Calculated properties

Ta₂Cr₂C₃ (R3̄m), (101̄4) facet | r2SCAN | vacuum work function: 3.76 eV
FeAl (P4/mmm), (1 0 2) facet | r2SCAN | vacuum work function: 4.39 eV